Computed values

Calculations on Ti₈MoGa₂ (space group Immm, no. 71) with r2SCAN yield a nearest neighbours (Ti–Mo) of 2.45 Å, a nearest neighbours (Ti–Ga) of 2.78 Å and a nearest neighbours (Ti–Ti) of 2.79 Å.
With r2SCAN+rVV10, we obtain for CsTl2CdCl5 (space group I4/mcm) a field gradient Vzz (Cs) of -1.62 ×10²¹ V/m², a field gradient's asymmetry (Cs) of 0.00, a quadrupole coupling size (Cs) of 0.134 MHz, a highest NQR line (Cs) of 0.029 MHz, a field gradient Vzz (Tl) of -7.97 ×10²¹ V/m² and a field gradient's asymmetry (Tl) of 0.41.
With r2SCAN, we obtain for AcNpN₂F (space group P4/nmm, no. 129) a states at Fermi level with spin-orbit coupling of 0.18 per eV per atom.
With r2SCAN+U+rVV10, we obtain for CsPb₂MnBr₈ (space group P1̄, no. 2) a states at the Fermi level of 0.17 per eV per atom.
With r2SCAN, we obtain for BaZnO2 (space group R-3m) a mean Bader charge (Ba) of 1.60 e, a mean Bader charge (Zn) of 1.01 e and a mean Bader charge (O) of -1.31 e.
With r2SCAN+U, we obtain for RbFeMo2O8 (space group P-3) an electrons per atom (filled shells, Rb 4p) of 6.0, a band centre from the valence band top (filled shells, Rb 4p) of -8.06 eV, an electrons per atom (filled shells, Fe 3d) of 5.5, a band centre from the valence band top (filled shells, Fe 3d) of -5.38 eV, an electrons per atom (filled shells, Mo 4d) of 3.4 and a band centre from the valence band top (filled shells, Mo 4d) of -3.43 eV.
Calculations on ThCr2Si2-type NdCo₂Si₂ with r2SCAN yield an absorption of a small sphere in water (400 to 700 nm) of 16 μm²/μm³ and an absorption of a small sphere in water (700 to 1350 nm) of 8.1 μm²/μm³.
With r2SCAN, we obtain for YAu₂Si₂ (space group P4/nmm, no. 129) a plasma frequency of 3.80 eV, a rms Fermi velocity of 6.15 ×10⁵ m/s, a resistivity times mean free path of 22.4 ×10⁻¹⁶ Ω m², a lowest plasma frequency of 2.44 eV, a highest plasma frequency of 4.32 eV and a resistivity times mean free path along best axis of 18.0 ×10⁻¹⁶ Ω m².